DFT results

1. clean tungsten (110) surface, reaction Si2Cl6 → Si2Cl5* + Cl* at a full inhibitor layer of butanethiol (bound by BuSH → C4H9S* + ½ H2; 6.1 per nm²), less one molecule per cell,, 1.48 nm² slab cell, gas phase at 10 Pa: transition-state theory on r2SCAN+rVV10 (remark: not checked against measurements; from a constrained structure, not a true saddle; the inhibitors move aside, over an unknown barrier; the reference layer relaxed to a lower form; with estimated vibrations) log10 A (s⁻¹), reaction from the adsorbed state, 400 °C 12.4, log10[k(400 °C)/s⁻¹] for the adsorbed precursor state reacting -3.6